First-principles data

| Compound | Symmetry | Case | Functional | Remark | Surface energy [J/m²] |
|---|---|---|---|---|---|
| rhombohedral BaGe2B6 | R3m, no. 160 | (0001)-oriented surface | DFT-r2SCAN | may be polar | 0.98 |
| Mn2Al8C5 | R-3m | (10-11) surface | DFT-r2SCAN | - | 1.32 |
| cubic Al7Ba3Si16 | P-43n, no. 218 | (210)-oriented surface | DFT-r2SCAN | - | 0.90 |
| tetragonal BeTa2B2 | P4/mbm, no. 127 | (301)-oriented surface | DFT-r2SCAN | - | 2.86 |